DFT results

r2SCAN molecular dynamics gives the recoil ejection of CuCl from the surface of (111)-oriented copper with 4.6 × 10¹⁴ chlorine atoms/cm² added to its bare surface (kick along the outward normal to the group CuCl as a whole with ligands that it shared with its neighbours, which has 9 Cu-Cu and 2 Cl-Cu bonds to the surface and whose Cu lies 1.82 Å below the highest atom, 0.66 nm² cell at 0 K, one trajectory after a recoil of 5.135 eV) a strongest force attracting the CuCl species back towards the surface of 1.75 eV/Å, a CuCl displacement along the outward normal at peak force of 1.1 angstrom, an emission angle θ with respect to the surface normal as the CuCl comes clear of 0 degrees, an in-plane translational energy of CuCl on leaving the surface of 0.00 eV, a rotational and vibrational kinetic energy of CuCl on leaving the surface of 0.09 eV and a kinetic energy of the substrate when the CuCl group clears the surface of 0.14 eV.